Computed values

| compound | case | theory | remark | result |
|---|---|---|---|---|
| InGaZnO4 (amorphous) | Ga atom (bonded to 5 O at 1.83 to 2.09 Å), pristine structure from quench run 8 | r2SCAN with semicore states | such values missed their lab check; a learned potential made the glass | gallium-71 quadrupolar coupling C_Q -12.0 MHz |
| amorphous In-Ga-Zn-O (In:Ga:Zn = 2:1:1) | Ga atom (bonded to 4 O; 3.99 Å from the defect) at an O vacancy holding one H (charge +1; as H on metal; the missing O was bonded to 2 In and 1 Ga; nearest metals In at 2.1 Å, In at 2.1 Å, Ga at 2.8 Å, Zn at 3.7 Å and Ga at 3.9 Å) | r2SCAN | such values missed their lab check; a learned potential made the glass; includes a lasting rearrangement of the glass | gallium-71 quadrupolar coupling C_Q 23.8 MHz; EFG tensor asymmetry 0.65 |
| amorphous Ga2O3 | Ga atom (bonded to 5 O; 2.81 Å from the defect) at interstitial H (charge -1; as H on metal; nearest metals Ga at 1.6 Å, Ga at 1.9 Å, Ga at 2.8 Å, Ga at 2.9 Å and Ga at 2.9 Å) | LAK on r2SCAN geometries | such values missed their lab check; a learned potential made the glass; usually not the lowest form at this charge | gallium-71 quadrupolar coupling C_Q 12.4 MHz |